{"compound": "gas-phase reaction PtCp2 → PtCp + Cp", "method": "r2SCAN-D4//PBE0-D3(BJ)", "remark": "not checked against measurements", "bond dissociation enthalpy at 298 K [kJ/mol]": 312.2}
{"compound": "gas-phase reaction TiCpCl3 → TiCpCl2 + Cl", "method": "PBE0-D3(BJ)", "bond dissociation enthalpy at 298 K [kJ/mol]": 345.1, "reaction entropy at 298 K and 1 bar [J/(mol K)]": 163}
{"compound": "gas-phase reaction Co(mmp)2 → Co(mmp) + mmp", "system": "mmp: 1-methoxy-2-methyl-2-propoxo", "method": "r2SCAN-D4//PBE0-D3(BJ)", "remark": "not checked against measurements; a ground state's spin is unsure", "bond dissociation enthalpy at 298 K [kJ/mol]": 427.4}
{"compound": "the gas-phase reaction Ag(MeCp) → Ag + MeCp", "method": "ωB97M(2)//PBE0-D3(BJ)", "remark": "not checked against measurements", "bond dissociation enthalpy at 298 K [kJ/mol]": 142.4}
{"compound": "the gas-phase reaction Cu(hfac)(N2) → Cu(hfac) + N2", "system": "hfac: hexafluoroacetylacetonato", "method": "PBE0-D3(BJ)", "remark": "this method missed its lab check", "bond dissociation enthalpy at 298 K [kJ/mol]": 85.7, "reaction entropy at 298 K and 1 bar [J/(mol K)]": 136}
{"compound": "gas-phase reaction Fe(cod)(CO)3 → Fe(cod)(CO)2 + CO", "system": "cod: 1,5-cyclooctadiene", "method": "CCSD(T)//PBE0-D3(BJ)", "bond dissociation enthalpy at 298 K [kJ/mol]": 145.1}
{"compound": "gas-phase reaction ZnMe(NHEt) → ZnMe + NHEt", "method": "CCSD(T)//PBE0-D3(BJ)", "remark": "not checked against measurements", "bond dissociation enthalpy at 298 K [kJ/mol]": 338.6}
{"compound": "gas-phase reaction WPhF5 → WF5 + Ph", "method": "CCSD(T)//PBE0-D3(BJ)", "remark": "not checked against measurements", "bond dissociation enthalpy at 298 K [kJ/mol]": 242.5}
{"compound": "gas-phase reaction LaCl2(OMe) → LaCl2 + OMe", "method": "PBE0-D3(BJ)", "remark": "not checked against measurements", "bond dissociation enthalpy at 298 K [kJ/mol]": 468.3, "reaction entropy at 298 K and 1 bar [J/(mol K)]": 142}
{"compound": "gas-phase reaction Sc(OSiMe3)3 → Sc(OSiMe3)2 + OSiMe3", "method": "CCSD(T)//PBE0-D3(BJ)", "remark": "not checked against measurements", "bond dissociation enthalpy at 298 K [kJ/mol]": 571.5}
{"compound": "the gas-phase reaction Mo(PF3)4 → Mo(PF3)3 + PF3", "method": "ωB97M-V//PBE0-D3(BJ)", "remark": "this method missed its lab check", "bond dissociation enthalpy at 298 K [kJ/mol]": 139.0, "Gibbs energy of reaction at 298 K and 1 bar [kJ/mol]": 89, "Gibbs energy of reaction at 500 K and 1 bar [kJ/mol]": 53, "Gibbs energy of reaction at 700 K and 1 bar [kJ/mol]": 17}
{"compound": "gas-phase reaction CrCp2 → CrCp + Cp", "method": "ωB97M-V//PBE0-D3(BJ)", "remark": "not checked against measurements; a ground state's spin is unsure", "bond dissociation enthalpy at 298 K [kJ/mol]": 376.2, "Gibbs energy of reaction at 298 K and 1 bar [kJ/mol]": 314, "Gibbs energy of reaction at 500 K and 1 bar [kJ/mol]": 272, "Gibbs energy of reaction at 700 K and 1 bar [kJ/mol]": 230}
{"compound": "gas-phase reaction ScCl2(NCO) → ScCl2 + NCO", "method": "ωB97M-V//PBE0-D3(BJ)", "remark": "not checked against measurements", "bond dissociation enthalpy at 298 K [kJ/mol]": 491.2, "Gibbs energy of reaction at 298 K and 1 bar [kJ/mol]": 445, "Gibbs energy of reaction at 500 K and 1 bar [kJ/mol]": 411, "Gibbs energy of reaction at 700 K and 1 bar [kJ/mol]": 378}
{"compound": "gas-phase reaction Si(OMe)3(OPh) → Si(OMe)3 + OPh", "method": "ωB97M(2)//PBE0-D3(BJ)", "remark": "not checked against measurements", "bond dissociation enthalpy at 298 K [kJ/mol]": 450.5}
{"compound": "gas-phase reaction InCl2(StBu) → InCl2 + StBu", "method": "PBE0-D3(BJ)", "remark": "not checked against measurements", "bond dissociation enthalpy at 298 K [kJ/mol]": 275.3, "reaction entropy at 298 K and 1 bar [J/(mol K)]": 182}
{"compound": "gas-phase reaction Zr(NH2)(OMe)3 → Zr(NH2)(OMe)2 + OMe", "method": "ωB97M(2)//PBE0-D3(BJ)", "remark": "not checked against measurements", "bond dissociation enthalpy at 298 K [kJ/mol]": 467.6}
{"compound": "gas-phase reaction WF4Cl2 → WF4Cl + Cl", "method": "ωB97M(2)//PBE0-D3(BJ)", "bond dissociation enthalpy at 298 K [kJ/mol]": 285.4}
{"compound": "gas-phase reaction P(OMe)3 → P(OMe)2 + OMe", "method": "CCSD(T)//PBE0-D3(BJ)", "remark": "not checked against measurements", "bond dissociation enthalpy at 298 K [kJ/mol]": 390.9}
{"compound": "gas-phase reaction GaCl2(NEtMe) → GaCl2 + NEtMe", "method": "CCSD(T)//PBE0-D3(BJ)", "remark": "not checked against measurements", "bond dissociation enthalpy at 298 K [kJ/mol]": 323.2}
{"compound": "gas-phase reaction Ir(OAc)3 → Ir(OAc)2 + OAc", "method": "PBE0-D3(BJ)", "remark": "not checked against measurements", "bond dissociation enthalpy at 298 K [kJ/mol]": 309.5, "reaction entropy at 298 K and 1 bar [J/(mol K)]": 201}
{"compound": "the gas-phase reaction SnI2 → SnI + I", "method": "ωB97M-V//PBE0-D3(BJ)", "remark": "spin-orbit coupling is treated only roughly", "bond dissociation enthalpy at 298 K [kJ/mol]": 237.9, "Gibbs energy of reaction at 298 K and 1 bar [kJ/mol]": 204, "Gibbs energy of reaction at 500 K and 1 bar [kJ/mol]": 181, "Gibbs energy of reaction at 700 K and 1 bar [kJ/mol]": 157}
{"compound": "gas-phase reaction Y(mmp)3 → Y(mmp)2 + mmp", "system": "mmp: 1-methoxy-2-methyl-2-propoxo", "method": "PBE0-D3(BJ)", "remark": "not checked against measurements; the functionals disagree widely", "bond dissociation enthalpy at 298 K [kJ/mol]": 517.4, "reaction entropy at 298 K and 1 bar [J/(mol K)]": 216}
{"compound": "the gas-phase reaction CrCl4 → CrCl3 + Cl", "method": "PBE0-D3(BJ)", "bond dissociation enthalpy at 298 K [kJ/mol]": 234.5, "reaction entropy at 298 K and 1 bar [J/(mol K)]": 146}
{"compound": "gas-phase reaction Ti(C5Me5)Br3 → Ti(C5Me5)Br2 + Br", "method": "r2SCAN-D4//PBE0-D3(BJ)", "remark": "the functionals disagree widely", "bond dissociation enthalpy at 298 K [kJ/mol]": 323.9}